DFT results

TiN (100), bare, H2 adsorbed on a full inhibitor layer of hexamethyldisilazane (bound by SiMe3(NHSiMe3) → Si2C6H18N* + ½ H2; 1.7 per nm²), slab cell with a surface area of 1.78 nm² / optB88-vdW//r²SCAN+rVV10 (remark: r2SCAN+rVV10 missed its lab check on layers' densities and losses) / adsorption energy for molecular (undissociated) adsorption, negative if favorable: -0.07 eV
amorphous Ta₂O₅ surface with an OH density of 4.7 nm⁻², bis(dimethylamino)dimethylsilane adsorbed, slab cell with a surface area of 1.27 nm² / rev-vdW-DF2//r²SCAN+rVV10 (remark: not checked against measurements; one patch of a glass that a learned potential made; the slab has a lower form) / adsorption energy for molecular (undissociated) adsorption, negative if favorable: -1.24 eV